| Compound | Symmetry | Method | Enthalpy of formation [eV atom⁻¹] |
|---|---|---|---|
| Y3IrGe2 | Pnma, #62 | DFT-r2SCAN | -0.98 |